{"formula": "Ge9Sn5", "sg": "R3m, No. 160", "xc": "r2SCAN+rVV10", "density of states within about 0.4 eV of the Fermi level [states/eV per atom]": 0.054}
{"formula": "HgInPTe", "sg": "R3m", "case": "+1.5% biaxial strain in the (10-10) plane", "xc": "SCAN+rVV10", "density of states within about 0.2 eV of the Fermi level [states/eV per atom]": 0.036}